Calculated properties

Ba2 Hf4 O12 Pb1 Sn1 (Pmm2) by AM05 => theoretical band gap 3.19 eV